{"compound": "Y2Rh3Sn5", "space_group": "P21, monoclinic", "system": "Cd_Sn center (site 5 of 5), 1 of 20 replaced", "method": "DFT-PBEsol", "density of states within about 0.4 eV of the Fermi energy [states/eV per atom]": 0.455}
{"compound": "Rh3BSn", "space_group": "P4/mbm, tetragonal", "method": "DFT-PBEsol", "bulk modulus B0 [GPa]": 225}
{"compound": "(11-20) hafnium indium carbide surface", "space_group": "R3m, rhombohedral", "system": "9.8 Å thick", "method": "r2SCAN+SOC", "work function Φ [eV]": 3.40}
{"compound": "WFe3Si2", "space_group": "P4/mmm, tetragonal", "method": "MS2", "density of states within about 0.4 eV of the Fermi energy [states/eV per atom]": 0.424}
{"compound": "RuCoAl", "space_group": "F-43m, cubic", "system": "Al_Ru^0 center, 24 atoms per supercell", "method": "PBEsol+DMFT", "largest lasting magnetic moment of any d shell in the paramagnetic regime [μB]": 0.873, "largest instantaneous d-shell moment m_inst [μB]": 1.678}
{"compound": "Ni3CuAl6", "space_group": "P3m1", "method": "DFT-PBEsol", "bulk modulus B0 [GPa]": 136}
{"compound": "Ga6P3As2Sb", "space_group": "Pm, monoclinic", "system": "V_Ga^0 center (site 1 of 6), 24 atoms per supercell", "method": "hybrid DFT (HSE06)", "remark": "doubtful", "computed largest gap near EF [eV]": 0.695, "net spin magnetisation per cell [μB]": 0.250, "maximum atom-resolved spin moment [μB]": 0.155}
{"compound": "Pd3Tl2S2", "space_group": "R-3m, rhombohedral", "method": "hybrid DFT (HSE06)", "density of states within about 0.4 eV of the Fermi energy [states/eV per atom]": 0.389}
{"compound": "HfZrBi", "space_group": "Pnma, orthorhombic", "system": "Pb_Bi center, 1 of 8 replaced", "method": "DFT (r2SCAN)", "cell length a [Å]": 7.512, "lattice parameter b [Å]": 3.963, "cell parameter along the c axis [Å]": 9.472, "average bond length at the dopant site (9 nearest neighbors) [Å]": 3.041, "relative change in volume per atom [%]": -0.013}
{"compound": "cubic calcium metasilicate perovskite", "method": "DFT (LDA)", "computed largest gap near EF [eV]": 4.462, "computed occupied-unoccupied gap [eV]": 4.462}
{"compound": "(100) Cd3Zn2Se2Te3 surface", "space_group": "Imm2, orthorhombic", "system": "6.5 Å thick", "method": "PBEsol+D3(BJ)", "valence band maximum below the vacuum level [eV]": 5.23}
{"compound": "Cs2Lu2Bi2S", "space_group": "I4/mmm, tetragonal", "method": "AM05", "density of states within about 0.4 eV of the Fermi energy [states/eV per atom]": 0.284}
{"compound": "(010) LiVTiSe4 surface", "space_group": "Cm, monoclinic", "system": "5.2 Å thick", "method": "PBEsol+DMFT", "largest lasting magnetic moment of any d shell in the paramagnetic regime [μB]": 1.888, "largest instantaneous d-shell moment m_inst [μB]": 2.347}
{"compound": "beta-GaS", "space_group": "P63/mmc", "measured": "band gap = 2.5 eV", "method": "HSE06+D3(BJ)", "computed VBM–CBM gap [eV]": 2.33}
{"compound": "MnIr2Al3", "space_group": "P4/mmm, tetragonal", "method": "hybrid DFT (HSE06)", "remark": "doubtful: it includes the strain energy of another functional's geometry", "formation energy per atom [eV atom⁻¹]": -0.79}
{"compound": "(110) Pb2Sn2SSe3 surface", "space_group": "P4mm, tetragonal", "system": "6.0 Å thick", "method": "hybrid DFT (HSE06)", "valence band maximum below the vacuum level [eV]": 4.39}